Computed values

We ran DFT-r2SCAN on Ta<sub>5</sub>Nb<sub>4</sub>Mo<sub>3</sub>B<sub>4</sub>C<sub>8</sub> (space group Amm2, #38) and found that its mass density is 10.71 g/cc, its energy relative to the most stable decomposition products is 11 meV/atom, its cohesive energy is 7.68 eV/atom and its density of states at the Fermi level is 0.24 per eV per atom.

We ran DFT-r2SCAN on a (10-11)-oriented surface of PmAl<sub>3</sub> (space group R-3m, #166) and found that its work function is 3.22 eV.

We ran DFT-r2SCAN on o-trizirconium tetranitride and found that its E<sub>form</sub> is -1.81 eV/atom.

We ran DFT-r2SCAN on Ta<sub>2</sub>C<sub>3</sub> (space group R-3m, #166) (face: (0 0 1), rich: C) and found that its surface formation energy of the most stable termination of the (001) facet at the upper limit of the carbon chemical potential is 1.64 J m⁻² and its work function of the energetically preferred (001) termination in the carbon-rich limit is 5.64 eV.

We ran DFT-r2SCAN on a (170)-oriented surface of TbFeAl<sub>2</sub> (space group Cmcm, #63) and found that its surface energy σ is 1.39 J m⁻².

When TiS3 (space group P21/m) is calculated with the study of doping limits (r²SCAN+rVV10, against HSE06's band edges), the n-type Fermi-level limit below E<sub>C</sub> is -0.94 eV, the VBM-referenced Fermi energy at the hole-doping limit is -0.74 eV and the lower of the two doping limits, each measured into the gap from its band edge is -0.94 eV.

We ran DFT-r2SCAN on Li<sub>2</sub>Cu<sub>2</sub>SiTe<sub>4</sub> (space group Pnma, #62) and found that its magnetization M is 0.00 μB per atom.

When a neutral O vacancy in La4Ti3O12 (space group R-3) is calculated with DFT-r2SCAN, the M<sub>tot</sub>(with vacancy) − M<sub>tot</sub>(pristine) is 0.00 μB.